Calculated properties

According to PBEsol, barium hexafluoroiridate(IV) (BaIrF₆) (R-3m) has a shear sound speed (polycrystalline) of 1.736 km s⁻¹ and a ΘD (elastic) of 238.0 K.